First-principles data

| formula | case | method | remark | result |
|---|---|---|---|---|
| a-Si$_3$N$_4$ (NH$_2$ areal density = 4.3 nm⁻², NH areal density = 4.3 nm⁻²) | etch step (*N)Si(OH)3 + H2O(g) → *NH + Si(OH)4(g) (H2O breaking the last Si-N back bond, with a neighbouring group of the surface as the proton's relay; once the site has reacted with 2 H2O), at the Si atom initially coordinated to three O at 1.62, 1.64 and 1.64 Å and one N at 1.75 Å, breaking the 1.75 Å bond, 1.16 nm² supercell | rev-vdW-DF2//r2SCAN+rVV10 | not checked against measurements; one patch of a glass that a learned potential made; one site of one small amorphous model; the surface is metastable, as it has a lower form | adsorption energy before reaction (negative if bound) -0.55 eV |
| Si$_{0.5}$Ge$_{0.5}$(100) with OH-terminated Si and H-terminated Ge on every dimer, on alternate sides of the row | reaction O-H* + Si2Cl6 → O-Si(SiCl3)Cl2* + HCl (first ligand exchange; SiCl3 = trichlorosilyl), 1.22 nm² simulation cell | ωB97M-V//r2SCAN+rVV10 with a CCSD(T) cluster correction | not checked against measurements; one random arrangement of the alloy | adsorption energy before reaction (negative if bound) -0.65 eV; reaction energy (from the separated reactants to the separated products) -0.78 eV; reaction energy (from the separated reactants to the adsorbed products, before desorption) -1.05 eV; desorption energy of the gaseous product 0.27 eV |
| hydroxylated α-cristobalite SiO$_2$(101) (single silanols, 4.9 OH/nm²) | reaction O-H* + Si3H8 → O-SiH2(SiH3)* + SiH4 (first ligand exchange), computational cell spanning 1.63 nm^2 | rev-vdW-DF2//r2SCAN+rVV10 | not checked against measurements | adsorption energy before reaction (negative if bound) -0.47 eV; reaction energy (from the separated reactants to the separated products) -0.89 eV; reaction energy (from the separated reactants to the separated products, at the best site found) -0.96 eV; reaction energy (from the separated reactants to the adsorbed products, before desorption) -1.11 eV; desorption energy of the gaseous product 0.22 eV |
| otherwise hydrogen-covered germanium (110) surface | reaction C2H2(g) → C2H2* (addition to dangling bonds; one C atom bonds to each site) at two top atoms that face each other across a trough (bare Ge and bare Ge), 1.36 nm² simulation cell | r2SCAN+rVV10 | not checked against measurements | adsorption energy before reaction (negative if bound) -0.58 eV; reaction energy (from the separated reactants to the product) -2.73 eV |
| bare anatase TiO$_2$(001) surface | etch step NF3(g) → 2 F (each on 1 Ti) + NF (on 1 O), with the surface's Ti-O and Ti-O parted (NF3 breaking its N-F bond), in-plane supercell area: 1.28 nm2 | HSE06-D3(BJ)//r2SCAN+rVV10 | not checked against measurements; the surface is metastable, as it has a lower form | adsorption energy before reaction (negative if bound) -0.29 eV; reaction energy (from the separated reactants to the product) -5.02 eV |
| 2×1-reconstructed Si(100) surface with each dimer atom capped by a single hydrogen atom | reaction Si-H* + AlMe3 → Si-Me* + AlHMe2 (ligand's swap with surface hydrogen), computational cell spanning 1.18 nm^2 | rev-vdW-DF2//r2SCAN+rVV10 | not checked against measurements | adsorption energy before reaction (negative if bound) -0.50 eV; reaction energy (from the separated reactants to the separated products) 0.01 eV; reaction energy (from the separated reactants to the separated products, at the best site found) -0.04 eV; reaction energy (from the separated reactants to the adsorbed products, before desorption) -0.51 eV; desorption energy of the gaseous product 0.53 eV |
| clean InP (110) | reaction GaCl3(g) → GaCl2* + Cl* (dissociative adsorption; GaCl2 goes to the P atom and Cl to the In atom) at two bonded surface atoms (bare In and bare P), 1.47 nm² simulation cell | r2SCAN+rVV10 | not checked against measurements | adsorption energy before reaction (negative if bound) -2.54 eV; reaction energy (from the separated reactants to the product) -1.91 eV |
| hydroxylated α-phase Al$_2$O$_3$(0001) at 15.3 bridging OH per nm² | reaction O-H* + Al(acac)3 → O-Al(acac)2* + Hacac (first ligand exchange), computational cell spanning 1.37 nm^2 | RPBE//r2SCAN+rVV10 | not checked against measurements; a bond of the adsorbed molecule has already changed; includes a rearrangement of the surface | adsorption energy before reaction (negative if bound) 1.58 eV |
| clean Al-adatom AlN(000$\bar{1}$)-(2×2) surface | reaction GeH4(g) → GeH3* + H* (dissociative adsorption; GeH3 goes to the Al adatom and H to the N rest atom) at an adatom and the nearest rest atom (bare Al and bare N), 1.00 nm² simulation cell | RPBE//r2SCAN+rVV10 | not checked against measurements | adsorption energy before reaction (negative if bound) -0.16 eV; reaction energy (from the separated reactants to the product, at the best site found) -2.54 eV |